DFT results

TaIrSr2O6 (No. 12) was studied in DFT (r2SCAN), where its electron density-of-states effective mass equals 1.7 m0, its conduction-band effective DOS at 300 K equals 5.7e+19 cm⁻³, its ΔE to next CB equals 0.17 eV, its hole effective mass equals 2.2 m0, its hole density-of-states effective mass equals 7.3 m0 and its effective DOS N_v (T = 300 K) equals 5e+20 cm⁻³. ordered MgSe0.5S0.5 (No. 166) was studied in DFT (r2SCAN), where its electron density-of-states effective mass equals 0.71 m0, its conduction-band effective DOS at 300 K equals 1.5e+19 cm⁻³, its ΔE to next CB equals 1.62 eV, its hole effective mass equals 0.83 m0, its hole density-of-states effective mass equals 2.2 m0 and its effective DOS N_v (T = 300 K) equals 8.2e+19 cm⁻³. ilmenite sodium metaniobate was studied in DFT (r2SCAN), where its electron density-of-states effective mass equals 7.4 m0, its conduction-band effective DOS at 300 K equals 5.1e+20 cm⁻³, its ΔE to next CB equals 0.20 eV, its hole effective mass equals 4.6 m0, its hole density-of-states effective mass equals 17 m0 and its effective DOS N_v (T = 300 K) equals 1.7e+21 cm⁻³. Within DFT (r2SCAN), CaAgF4 (I4/mcm) is found to have an electron density-of-states effective mass of 36 m0, a conduction-band effective DOS at 300 K of 5.5e+21 cm⁻³, an energy separation to the next conduction band of the same spin of 0.00 eV, a hole density-of-states effective mass of 34 m0, an effective DOS N_v (T = 300 K) of 5e+21 cm⁻³ and an energy separation to the next valence band of the same spin of 0.00 eV. Cu3Pb2B4O11 (No. 13) was studied in DFT (r2SCAN), where its electron density-of-states effective mass equals 13 m0, its conduction-band effective DOS at 300 K equals 1.2e+21 cm⁻³, its energy separation to the next conduction band of the same spin equals 0.00 eV, its hole effective mass equals 16 m0, its hole density-of-states effective mass equals 11 m0 and its effective DOS N_v (T = 300 K) equals 8.7e+20 cm⁻³. Within r²SCAN+rVV10, C8H7NO4S (No. 2) is found to have an electron density-of-states effective mass of 8.3 m0, a conduction-band effective DOS at 300 K of 6e+20 cm⁻³, a ΔE to next CB of 0.03 eV, a hole effective mass of 5.0 m0, a hole density-of-states effective mass of 6.1 m0 and an effective DOS N_v (T = 300 K) of 3.7e+20 cm⁻³. Within r²SCAN+rVV10, Y2CI2 (No. 164) is found to have an electron density-of-states effective mass of 1.7 m0, a conduction-band effective DOS at 300 K of 5.8e+19 cm⁻³, a ΔE to next CB of 3.13 eV, a hole effective mass of 0.82 m0, a hole density-of-states effective mass of 1.5 m0 and an effective DOS N_v (T = 300 K) of 4.7e+19 cm⁻³. Within r²SCAN+U+rVV10, SnTiTlCl6 (No. 15) is found to have an electron density-of-states effective mass of 9.0 m0, a conduction-band effective DOS at 300 K of 6.8e+20 cm⁻³, an energy separation to the next conduction band of the same spin of 0.00 eV, an energy of the opposite-spin conduction band minimum above the CBM of 0.61 eV, a hole effective mass of 2.5 m0 and a hole density-of-states effective mass of 1.4 m0.